Crystal & Case & Theory & Remark & O 1s XPS binding energy shift vs. the mean over O atoms in the defect-free film [eV] \\
\hline
amorphous InGaZnO4 cooled from the melt at 270 K/ps & O atom (of a hydroxyl; neighbours Ga at 1.92 Å (which has 4 O), Zn at 2.17 Å (4 O), In at 2.19 Å (6 O); H at 0.989 Å; 0.99 Å from the defect) at interstitial H (charge +1; as a hydroxyl; nearest metals Ga at 2.4 Å, Zn at 2.6 Å, Ga at 2.6 Å, In at 2.7 Å and In at 2.7 Å) & HSE06 ΔSCF on r2SCAN geometries & a learned potential made the glass; without the cell's charged background, about 0.2 eV higher per unit of positive charge & 1.79 \\